First-principles data

Calculations on B1 calcium monotelluride (-2.4% (001) biaxial strain) with PBEsol (remark: without LO-TO splitting) yield a top optical phonon of 190 cm⁻¹.
Calculations on orthorhombic ZnPd4La in Cmmm, No. 65 (-1.5% (100) biaxial strain) with r2SCAN yield a density of states within about 0.2 eV of the Fermi level of 0.317 states/eV per atom, an energy relative to the unstrained cell of 5.360 meV/atom and a mean in-plane stress, positive in tension of -3.206 GPa.